lithium scandium oxide [I4_1/amd, No. 141], temperature: 300; Boltzmann equation in r²SCAN; average relative linewidth ⟨Γ/ω⟩ at room temperature from the r2SCAN phonon Boltzmann equation 8.1 %
cesium hexachlorohafnate [P-3m1, No. 164]; Boltzmann equation in r²SCAN; average relative linewidth ⟨Γ/ω⟩ at room temperature from the r2SCAN phonon Boltzmann equation 8.6 %
Rb2BaBeI6 [Cmc21], temperature: 300; Boltzmann equation in r²SCAN; average relative linewidth ⟨Γ/ω⟩ at room temperature from the r2SCAN phonon Boltzmann equation 9.5 %
Rb2CaSnO4 [P21/m], temperature: 300; Boltzmann equation in r²SCAN; average relative linewidth ⟨Γ/ω⟩ at room temperature from the r2SCAN phonon Boltzmann equation 9.0 %